Compound  Space group  System  Functional  Remark  Result  measured
Sr2NH  Fd-3m  -  DFT (LDA)  -  ΔEf -0.87 eV atom⁻¹  -
MnBe3Se4  #215  -  DFT (r2SCAN)  not the ground state  calculated band gap 2.02 eV  -
Hf2Zr5C3N4  Cm  neutral N vacancy (site 4 of 4), 42-atom cell, from the pure elements  DFT (r2SCAN)  -  formation energy 3.32 eV  -
PtPd4Se8  #166  -  DFT-PBEsol  -  ΔEf -0.24 eV atom⁻¹  -
TiBi4  C2/c  (001) surface, 6.8 Å film  DFT-PBEsol  -  electron affinity (EA) 4.31 eV  -
RbKCa2Sb2  P4mm  -  AK13  doubtful  mh* (harmonic average over directions) 4.679 m_0  -
TiCo  -  (001)-oriented slab, approximately 8 Å thick  hybrid DFT (HSE06)  -  work function 4.47 eV  -
Ti5Co6Ni  Immm  -  PET-OMat-S (machine-learned potential)  -  ΔEf -0.38 eV atom⁻¹  -
Ag2HgGeS3Te  #8  -  DFT-PBEsol  -  GH 15.80 GPa; Young's modulus (Voigt–Reuss–Hill average) 42.71 GPa; ν_VRH 0.352; polycrystalline longitudinal sound velocity 3.358 km/s; isotropic aggregate VS 1.606 km/s; elastic-constant Debye temperature TD 186.0 K  -
Ti2MnFe  #123  -  DFT-PBEsol  -  lowest optical phonon frequency at Γ (imaginary shown as negative) 161.4 1/cm  -
ordered BaS0.25Se0.75  #166  -  SOGGA  -  mh* (harmonic average over directions) 0.499 m_0  -
K6Cd6OCl17  C2  -  DFT-PBEsol  -  a-axis lattice constant 22.06 Å; unit cell dimension b 10.13 Å; c-axis length 7.158 Å  -
TaNb2Mo3(010) surface  #38  8.0 Å thick layer  hybrid DFT (HSE06)  -  work function 3.60 eV  -
Ca2Pt3InGa4  #115  Vac_Ga⁰ (site 3 of 3), 30-atom simulation cell  DFT (r2SCAN)  -  mean radial displacement of the defect's first coordination shell (positive outward) -0.306 Å; largest displacement of a host atom 1.801 Å  -
Ti2VMoC4  #160  -  HSE12s  -  calculated band gap 0.00 eV  -
rutile RuO2  -  -  AM05  -  density of states N(E) averaged over approximately EF ± 0.4 eV 0.680 states/eV per atom  -
ordered Mg0.4Cd0.6Se  #8  Sb_Se (site 1 of 5), 1 in every 15 substituted  PET-OMat-S (machine-learned potential)  -  substitutional energy 2.27 eV  -
UWC2  Pnma  Re substituting for W, 25% Re  optB88-vdW  -  density of states N(E) averaged over approximately EF ± 0.4 eV 1.089 states/eV per atom  -
BaOsF6(11-20) surface  #148  7.5 Å thick layer  hybrid DFT (HSE06)  doubtful: it includes the strain energy of another functional's geometry  γ_surf 0.16 J m-2  -
δ-LiAlO2  -  -  GW (G0W0@r2SCAN)  -  calculated minimum direct band gap 9.429 eV  -
RbErO2  #166  -  DFT-PBEsol  -  magnetization M 0.75 μ_B/atom  -
HfPdAs  #189  -  rev-vdW-DF2  -  density of states N(E) averaged over approximately EF ± 0.2 eV 0.590 states/eV per atom  -
MgBeSe2  #122  Sb_Se, 1 in every 16 substituted  DFT (r2SCAN)  -  a-axis lattice constant 5.666 Å; c-axis length 10.83 Å; average distance from the impurity site to the 2 nearest atoms 2.407 Å; lattice volume change on a per-atom basis 1.891 %  -
full-Heusler MnCo2Sn  -  -  DFT (r2SCAN)  -  density of states N(E) averaged over approximately EF ± 0.4 eV 0.545 states/eV per atom; spin polarisation near the Fermi level 1.04 %; largest local magnetic moment (spin contribution) 3.460 μ_B  ordered moment 3.6 μB (L2_1, for Mn)
HgGaTeI  -  Hg_I⁰ in a sheet, 36-atom simulation cell  hybrid DFT (HSE06)  -  calculated width of the largest electronic gap close to EF 2.344 eV; calculated occupied-unoccupied gap 0.000 eV  -
BaCa2Au2  #139  -  hybrid DFT (HSE06)  -  density of states N(E) averaged over approximately EF ± 0.2 eV 0.507 states/eV per atom  -
CaIr2Al9  #191  -  r2SCAN-L  doubtful: it includes the strain energy of another functional's geometry  ΔEf -0.53 eV atom⁻¹  -
La2Ir4ZnGe3  #115  Ga_Zn, 1 in every 4 substituted  DFT (r2SCAN)  -  substitutional energy -0.48 eV  -
Co3Si  #225  Ge_Si, 1 in every 8 substituted  DFT (LDA)  doubtful: it includes the strain energy of another functional's geometry  substitutional energy 0.87 eV  -
CaAu6Ga2  #162  -  DFT (r2SCAN)  -  density of states N(E) averaged over approximately EF ± 0.4 eV 0.320 states/eV per atom  -
Mn6BGe2  #157  -  PBEsol+DMFT  -  maximum long-time d-shell magnetic moment in the paramagnetic phase 2.874 μ_B; largest unscreened (instantaneous) d-shell local moment 3.197 μ_B  -
Sc2N(11-20) surface  #166  9.6 Å thick layer  DFT (LDA)  -  density of states N(E) averaged over approximately EF ± 0.2 eV 1.065 states/eV per atom  -